First-principles data

We ran PET-MAD-S 1.6 (machine-learned potential) on ordered W0.8Mo0.2 (Fmmm) (ε_biax = -1% in the (100) plane) and found that its strain energy is 4.304 meV/atom and its average in-plane stress (tensile positive) is -4.425 GPa.